{"formula": "Cl at the Σ3 (112) symmetric tilt boundary with a [1-10] tilt axis in fcc copper", "case": "replacing Cu, 1.6 solute atoms per nm²", "xc": "PBEsol + Landauer transport", "remark": "the same calculation in r2SCAN missed its lab check on pure metals' clean boundaries; may not be converged", "impurity-induced excess boundary resistance (resistance × area) [fΩ m²]": 0.243, "ASR (area-specific resistance) [fΩ m²]": 0.347, "electron reflection coefficient R (mean) [%]": 28.1, "ballistic Landauer conductance per unit area [×10¹⁵ S/m²]": 0.8100}
{"formula": "reaction CH2CH2CCCHCHC* + O* → CHCH2CCCHCHC* + OH* on the Ir(211) surface", "xc": "rev-vdW-DF2", "C-H separation at the saddle point for the dissociating bond [Å]": 1.44, "length of the forming H-O bond in the transition state [Å]": 1.25, "absolute value of the transition-state imaginary frequency, frozen slab [cm^-1]": 1672, "q_Bader(ads) at the TS [e]": -1.32, "ZPE(TS) − ZPE(reactant state) [eV]": -0.17}